Calculated properties

Fe9ZrHf2 (space group R-3m, no. 166) by r²SCAN => magnetic moment per atom 1.5 μ_B/atom
BaCu (space group R-3m) by rev-vdW-DF2 => magnetic moment per atom 0.0 μ_B/atom
SrMgAu5 (space group I-4m2) by r²SCAN => magnetic moment per atom 0.0 μ_B/atom
Rh3U2Ge5 (space group Cmc21, no. 36) by r²SCAN => magnetic moment per atom 0.0 μ_B/atom
FeCo4Al (space group C2/m) by r²SCAN => magnetic moment per atom 1.6 μ_B/atom
VTi (space group P21/m, no. 11) by r²SCAN => magnetic moment per atom 0.0 μ_B/atom
Ba2F5 (space group R-3m, no. 166) by r2SCAN+rVV10 => magnetic moment per atom 0.0 μ_B/atom
WZnBa2O6 (space group Fm-3m, no. 225) by HSE => magnetic moment per atom 0.0 μ_B/atom
Ba7Ga32SnO56 (space group C2) by r²SCAN => magnetic moment per atom 0.0 μ_B/atom
WBi5Ag18Se18 (space group P1, no. 1) by r2SCAN+rVV10 => magnetic moment per atom 0.1 μ_B/atom
AuZr2 (space group I4/mmm, no. 139) by r²SCAN => magnetic moment per atom 0.0 μ_B/atom
wurtzite MgTe (space group P63mc, no. 186) by r²SCAN => magnetic moment per atom 0.0 μ_B/atom